Al2GaCu2 [P3m1] was studied in DFT-PBEsol, where its lattice constant a equals 4.119 Å, its lattice constant c equals 4.994 Å, its density equals 5.674 g/cm³, its mean distance to the nearest neighbour equals 2.464 Å and its shortest distance between two atoms equals 2.453 Å.